First-principles data

At the DFT-PBEsol level, Na3VS3Se [R3m] shows a lowest optical phonon frequency at Γ (imaginary shown as negative) of 37.74 cm⁻¹, a mean high-frequency relative permittivity of 2.470 and a directionally averaged long-wavelength refractive index of 1.572.